Calculated properties

| formula | theory | remark | per-path rate constant for hopping along the foot of the step at 25 °C [s⁻¹] | per-path rate constant for hopping along the foot of the step at 100 °C [s⁻¹] | per-path rate constant for hopping along the foot of the step at 250 °C [s⁻¹] | per-path rate constant for hopping along the foot of the step at 400 °C [s⁻¹] |
|---|---|---|---|---|---|---|
| isolated Mg adatom at the A-type step (square microfacet) of Zn(0001) | transition-state theory on RPBE with r2SCAN+rVV10's prefactor | the same calculation in r2SCAN+rVV10 missed its lab check on barriers; only a scale, as the barrier is under 3 kT | 5.5e+11 | 7.8e+11 | 1.2e+12 | 1.5e+12 |
| a single Al adatom at a close-packed step of V(110) | transition-state theory on r2SCAN+rVV10 with PBEsol's prefactor | this method missed its lab check on barriers | 1.8e+08 | 1.3e+09 | 1.3e+10 | 4.7e+10 |
| single cobalt adatom at the B-type step edge, with its triangular microfacet, on gold (111) | transition-state theory on PBEsol with r2SCAN+rVV10's prefactor | the same calculation in r2SCAN+rVV10 missed its lab check on barriers | 3.6e+06 | 5.4e+07 | 1.2e+09 | 6.6e+09 |
| single zinc adatom at the B-type step edge, with its triangular microfacet, on titanium (0001) | transition-state theory on PBEsol | the same calculation in r2SCAN+rVV10 missed its lab check on barriers | 4.8e+08 | 2.6e+09 | 1.7e+10 | 5e+10 |
| single gold adatom at the B-type step edge, with its triangular microfacet, on magnesium (0001) | transition-state theory on RPBE with r2SCAN+rVV10's prefactor | the same calculation in r2SCAN+rVV10 missed its lab check on barriers; the adatom is metastable, as it's lower once it enters or rearranges the surface | 2e+07 | 1.9e+08 | 2.4e+09 | 1e+10 |
| a single Mg adatom at a close-packed step of Al(100) | transition-state theory on r2SCAN+rVV10 | this method missed its lab check on barriers | 8.8e+08 | 4.9e+09 | 3.5e+10 | 1e+11 |
| single iron adatom at the B-type step edge, with its triangular microfacet, on silver (111) | transition-state theory on PBEsol with r2SCAN+rVV10's prefactor | the same calculation in r2SCAN+rVV10 missed its lab check on barriers | 360000 | 8.7e+06 | 3.2e+08 | 2.4e+09 |
| isolated Zr adatom at the A-type step (square microfacet) of Ir(111) | transition-state theory on PBEsol with r2SCAN+rVV10's prefactor | the same calculation in r2SCAN+rVV10 missed its lab check on barriers | 160 | 19000 | 4.4e+06 | 9e+07 |